Calculations on Zn2SiS4 in I-42m with r2SCAN yield an electronic permittivity by r2SCAN of 5.18.